Calculated properties

* cubic Ta4Mo3Ir (Im-3m): r2SCAN meta-GGA weighted surface energy of the Wulff shape 3.07 J/m², equilibrium morphology flatness 1, elongation of the equilibrium morphology 1, particle sphericity from the Wulff construction 0.96, formation energy E_f of 5 nm NPs 0.013 eV/atom
* CsCl-type CoGa: DFT (PBEsol) weighted surface energy of the Wulff shape 1.682 J/m², equilibrium morphology flatness 1, elongation of the equilibrium morphology 1, particle sphericity from the Wulff construction 0.91, formation energy E_f of 5 nm NPs -0.172 eV/atom
* trigonal Mg2TaIr3 (P-3m1): r2SCAN meta-GGA weighted surface energy of the Wulff shape 2.36 J/m², relative area of the most exposed facet family in the Wulff construction 28 %, equilibrium morphology flatness 1.04, elongation of the equilibrium morphology 1, particle sphericity from the Wulff construction 0.96, formation energy E_f of 5 nm NPs -0.376 eV/atom
* rhombohedral Ca2Hf7O16 (R-3): r2SCAN+rVV10 weighted surface energy of the Wulff shape 1.34 J/m², relative area of the most exposed facet family in the Wulff construction 77 %, equilibrium morphology flatness 1, elongation of the equilibrium morphology 1.17, particle sphericity from the Wulff construction 0.857, formation energy E_f of 5 nm NPs -3.656 eV/atom
* monoclinic ScNi3Ga2 (C2/m): r2SCAN meta-GGA weighted surface energy of the Wulff shape 1.612 J/m², relative area of the most exposed facet family in the Wulff construction 27 %, equilibrium morphology flatness 1.18, elongation of the equilibrium morphology 1.03, particle sphericity from the Wulff construction 0.93, formation energy E_f of 5 nm NPs -0.357 eV/atom
* orthorhombic GdAsTe (Pnma): r2SCAN meta-GGA weighted surface energy of the Wulff shape 0.73 J/m², relative area of the most exposed facet family in the Wulff construction 29 %, equilibrium morphology flatness 1.07, elongation of the equilibrium morphology 1.017, particle sphericity from the Wulff construction 0.95, formation energy E_f of 5 nm NPs -1.202 eV/atom
* Mg2Ag5Cd (P4/mmm): r2SCAN+rVV10 weighted surface energy of the Wulff shape 1.198 J/m², equilibrium morphology flatness 1, elongation of the equilibrium morphology 1.01, particle sphericity from the Wulff construction 0.96, formation energy E_f of 5 nm NPs 0.047 eV/atom
* Mn2CoB2 (P4/mbm): r2SCAN+rVV10 weighted surface energy of the Wulff shape 3.128 J/m², relative area of the most exposed facet family in the Wulff construction 36 %, equilibrium morphology flatness 1, elongation of the equilibrium morphology 1, particle sphericity from the Wulff construction 0.95, formation energy E_f of 5 nm NPs -0.202 eV/atom
* rhombohedral Zr2Mo2C3 (R-3m): r2SCAN meta-GGA weighted surface energy of the Wulff shape 1.88 J/m², relative area of the most exposed facet family in the Wulff construction 57 %, equilibrium morphology flatness 1, elongation of the equilibrium morphology 1.1, particle sphericity from the Wulff construction 0.85, formation energy E_f of 5 nm NPs -0.372 eV/atom
* tetragonal CaMgSb (P4/nmm): DFT (PBEsol) weighted surface energy of the Wulff shape 0.43 J/m², relative area of the most exposed facet family in the Wulff construction 54 %, equilibrium morphology flatness 1, elongation of the equilibrium morphology 1.01, particle sphericity from the Wulff construction 0.91, formation energy E_f of 5 nm NPs -0.537 eV/atom
* tetragonal TaGa (P4/mmm): r2SCAN+rVV10 weighted surface energy of the Wulff shape 1.893 J/m², equilibrium morphology flatness 1, elongation of the equilibrium morphology 1.11, particle sphericity from the Wulff construction 0.91, formation energy E_f of 5 nm NPs 0.082 eV/atom
* Pr2Zn2I (P-6m2): r2SCAN meta-GGA weighted surface energy of the Wulff shape 0.64 J/m², relative area of the most exposed facet family in the Wulff construction 41 %, equilibrium morphology flatness 2.17, elongation of the equilibrium morphology 1, particle sphericity from the Wulff construction 0.86, formation energy E_f of 5 nm NPs -0.607 eV/atom
* Nb5In2 (I4/mmm): r2SCAN+rVV10 weighted surface energy of the Wulff shape 2.20 J/m², relative area of the most exposed facet family in the Wulff construction 22.7 %, equilibrium morphology flatness 1.12, elongation of the equilibrium morphology 1, particle sphericity from the Wulff construction 0.95, formation energy E_f of 5 nm NPs 0.249 eV/atom
* trigonal Ni7Cu2 (P-3m1): r2SCAN meta-GGA weighted surface energy of the Wulff shape 1.963 J/m², equilibrium morphology flatness 1.21, elongation of the equilibrium morphology 1, particle sphericity from the Wulff construction 0.90, formation energy E_f of 5 nm NPs 0.187 eV/atom
* tetragonal TiWNi6 (P4/mmm): r2SCAN meta-GGA weighted surface energy of the Wulff shape 2.68 J/m², equilibrium morphology flatness 1.05, elongation of the equilibrium morphology 1, particle sphericity from the Wulff construction 0.95, formation energy E_f of 5 nm NPs 0.001 eV/atom
* orthorhombic La5TcSn2 (Ibam): r2SCAN+rVV10 weighted surface energy of the Wulff shape 0.95 J/m², relative area of the most exposed facet family in the Wulff construction 32 %, equilibrium morphology flatness 1.005, elongation of the equilibrium morphology 1.03, particle sphericity from the Wulff construction 0.96, formation energy E_f of 5 nm NPs -0.342 eV/atom
* Sr4Cu2O7 (C2/m): r2SCAN+U weighted surface energy of the Wulff shape 0.74 J/m², relative area of the most exposed facet family in the Wulff construction 47 %, equilibrium morphology flatness 1.148, elongation of the equilibrium morphology 1.06, particle sphericity from the Wulff construction 0.83, formation energy E_f of 5 nm NPs -2.082 eV/atom
* TiGaSi (Cmcm): DFT-LDA weighted surface energy of the Wulff shape 1.80 J/m², relative area of the most exposed facet family in the Wulff construction 40 %, equilibrium morphology flatness 1.093, elongation of the equilibrium morphology 1.14, particle sphericity from the Wulff construction 0.94, formation energy E_f of 5 nm NPs -0.382 eV/atom
* raspite (lead tungstate): r2SCAN+rVV10 weighted surface energy of the Wulff shape 0.47 J/m², relative area of the most exposed facet family in the Wulff construction 36 %, equilibrium morphology flatness 1.3, elongation of the equilibrium morphology 1.26, particle sphericity from the Wulff construction 0.86, formation energy E_f of 5 nm NPs -2.045 eV/atom
* orthorhombic Ti3PtN (Cmcm): r2SCAN meta-GGA weighted surface energy of the Wulff shape 2.148 J/m², relative area of the most exposed facet family in the Wulff construction 41 %, equilibrium morphology flatness 1.04, elongation of the equilibrium morphology 1.05, particle sphericity from the Wulff construction 0.93, formation energy E_f of 5 nm NPs -1.082 eV/atom
* tetragonal rubidium uranate (I4/mmm): r2SCAN meta-GGA weighted surface energy of the Wulff shape 0.33 J/m², relative area of the most exposed facet family in the Wulff construction 65 %, equilibrium morphology flatness 3.34, elongation of the equilibrium morphology 1, particle sphericity from the Wulff construction 0.70, formation energy E_f of 5 nm NPs -2.776 eV/atom
* MnNi4 (Cmmm): r2SCAN meta-GGA weighted surface energy of the Wulff shape 2.29 J/m², equilibrium morphology flatness 1.01, elongation of the equilibrium morphology 1.01, particle sphericity from the Wulff construction 0.93, formation energy E_f of 5 nm NPs 0.043 eV/atom
* orthorhombic Zr2Zn2Al (Fdd2): r2SCAN meta-GGA weighted surface energy of the Wulff shape 1.74 J/m², relative area of the most exposed facet family in the Wulff construction 29 %, equilibrium morphology flatness 1.032, elongation of the equilibrium morphology 1, particle sphericity from the Wulff construction 0.97, formation energy E_f of 5 nm NPs -0.156 eV/atom
* Cu2ZrTe3 (C2/m): r2SCAN meta-GGA weighted surface energy of the Wulff shape 0.27 J/m², relative area of the most exposed facet family in the Wulff construction 44 %, equilibrium morphology flatness 1.764, elongation of the equilibrium morphology 1.56, particle sphericity from the Wulff construction 0.78, formation energy E_f of 5 nm NPs -0.540 eV/atom